Simulation summary

With PBEsol, we obtain for the rhombohedral KRhSe$_{2}$(11$\bar{2}$0) surface (R$\bar{3}$m) (9.6 Å film) an ionization energy of 3.66 eV. Calculations on the arsenopyrite-type RhP$_{2}$(100) surface (15.8 Å film) with rSCAN yield an ionization energy of 5.41 eV. With r2SCAN, we obtain for a 2D sheet of Ca$_{2}$MnI$_{6}$ an ionization energy of 6.53 eV. With r2SCAN, we obtain for the orthorhombic AgCuS(100) surface (Pnma) (11.9 Å film) an ionization energy of 3.38 eV. Calculations on the TlSe-type TlS(100) surface (11.5 Å film) with BLYP yield an ionization energy of 5.48 eV. With PBEsol+U, we obtain for the monoclinic Sr$_{2}$ZnNAs(100) surface (P2$_{1}$/m) (6.5 Å film) an ionization energy of 2.28 eV. With BEEF-vdW, we obtain for an iodine dopant on a bromine site (IBr) (next to 3 Mn) in a sheet of PbMn$_{2}$Br$_{6}$ (1 in 18) an ionization energy of 6.46 eV. With HISS+SOC, we obtain for the orthorhombic ordered Hg$_{0.5}$Zn$_{0.5}$Te(100) surface (Pmn2$_{1}$) (8.9 Å film) an ionization energy of 5.61 eV. Calculations on the rhombohedral NdAlH$_{6}$(11$\bar{2}$0) surface (R$\bar{3}$m) (6.3 Å film) with v2-sregTM yield an ionization energy of 5.45 eV. With r2SCAN, we obtain for a (10-10) film of Na3Sr3Sb2Bi (about 14 Å thick (on the ordered crystal's own axes), with Ba for the outermost Sr) an ionization energy of 2.50 eV. Calculations on the tetragonal ordered MgS$_{0.5}$Te$_{0.5}$(110) surface (I$\bar{4}$2d) (4.3 Å film) with HSE06 yield an ionization energy of 6.71 eV. With r²SCAN+D3(BJ)-ATM, we obtain for the rhombohedral KAsF$_{6}$(11$\bar{2}$0) surface (R$\bar{3}$m) (3.7 Å film) an ionization energy of 9.88 eV. With HSE06, we obtain for the half-Heusler LiGaSi(110) surface (22.6 Å film) an ionization energy of 4.19 eV. With PBEsol+D3(BJ), we obtain for a 2D sheet of trigonal InGeS$_{3}$ (P$\bar{3}$1m) (2 layers) an ionization energy of 6.16 eV. Calculations on the (11-20) surface of Pb2SeTe (R3m) (8.7 Å film) with r2SCAN yield an ionization energy of 4.93 eV. Calculations on the tetragonal ordered Zr$_{0.5}$Ti$_{0.5}$O$_{2}$(100) surface (P$\bar{4}$2$_{1}$m) (9.4 Å film) with HSE06 yield an ionization energy of 8.57 eV. Calculations on the rhombohedral LiVSe$_{2}$(11$\bar{2}$0) surface (R3m) (16.8 Å film) with SCAN+rVV10 yield an ionization energy of 4.74 eV. With PBEsol+D3(BJ), we obtain for the (110) surface of CsBeCl3 (C2/m) (20.9 Å film) an ionization energy of 6.44 eV. With LDA, we obtain for a 2D sheet of ordered Hf$_{0.5}$Zr$_{0.5}$S$_{3}$ (remark: doubtful) an ionization energy of 6.05 eV. Calculations on the tetragonal K$_{2}$MgSnTe$_{4}$(100) surface (I$\bar{4}$2m) (12.8 Å film) with PBEsol+D3(BJ) yield an ionization energy of 5.50 eV. With HSE06, we obtain for the monoclinic ordered AlP$_{0.25}$As$_{0.25}$Sb$_{0.5}$(010) surface (Cm) (8.3 Å film) an ionization energy of 5.59 eV. Calculations on the (10-10) surface of Pb3Sn3S2Se4 (P-3m1) (7.3 Å film) with LDA yield an ionization energy of 5.17 eV. With HSE06, we obtain for the cubic YGaF$_{6}$(001) surface (Fm$\bar{3}$m) (16.2 Å film) an ionization energy of 10.33 eV. Calculations on the (001) surface of Ni2PtF8 (C2/m) (8.3 Å film) with r²SCAN+rVV10 (remark: not the ground state) yield an ionization energy of 7.46 eV.